* Li2YAlSeS3 (#6): PET-OMat-S+D3(BJ) (machine-learned potential) G_Hill 35.84 GPa, modulus of elasticity (Hill average) 88.85 GPa, Hill-averaged Poisson ratio 0.239, longitudinal sound speed in the polycrystalline material 5.468 km s⁻¹, polycrystalline transverse sound velocity 3.200 km s⁻¹, θ_D from the mean sound velocity 402.5 K
* AgGaP2Se5S (P1): HSE06+D3(BJ) ΔH_f -0.31 eV/atom
* ZrRhNiZn (#216): DFT-HSE06 (remark: doubtful: the cell is unstable against strain in DFT) elastic stiffness coefficient c11 110.4 GPa, elastic stiffness coefficient c12 197.2 GPa, elastic stiffness coefficient c44 65.58 GPa
* Al5PAs2Sb2 (#44): TPSS (remark: doubtful: it includes the strain energy of another functional's geometry) ΔH_f -0.33 eV/atom